Computed values

Q: What does SevenNet-l3i5 (machine-learned potential) give for CdMg2O3 [P3m1]?
A: The volume is 13.8 Å3/atom.

Task: estimate the SevenNet-0 (machine-learned potential) result for ordered Zr0.5Ti0.5O2 [P21].
Answer: volume 11.1 Å3/atom

Q: What does PET-OMat-S (machine-learned potential) give for ordered CoGe0.5Si0.5 [Pmn21]?
A: The volume is 12.5 Å3/atom.

Q: What does MACE-MPA-0 (machine-learned potential) give for Cd5ZnS6 [C2/m]?
A: The volume is 20.7 Å3/atom.